Q: What does DFT-PBE give for the ScInN<sub>2</sub> (11-20) surface (space group R-3m, rhombohedral) (t<sub>film</sub> = 4.9 Å)?
A: The surface energy is 2.10 J m⁻².